Simulation summary

1. V6Mo2Mn (space group C2/m): DFT-HSE06 density of states within about 0.2 eV of the Fermi level 0.823 states/eV per atom
2. enargite-type Cu$_{3}$SbS$_{4}$, antimony-site palladium, 1 in 4: PBEsol+DMFT largest lasting moment of a d shell in the paramagnet 0.147 μB, largest instantaneous moment of a d shell 0.975 μB
3. MgSc$_{2}$Br$_{6}$ (space group C2/m), atomically thin sheet, 1 layer: DFT-r2SCAN density of states within about 0.2 eV of the Fermi level 0.649 states/eV per atom
4. TaCrAlC, (10-10) film, about 8 Å thick (on the ordered crystal's own axes), with Si for the outermost Al: PBEsol+DMFT largest lasting moment of a d shell in the paramagnet 2.419 μB, largest instantaneous moment of a d shell 2.978 μB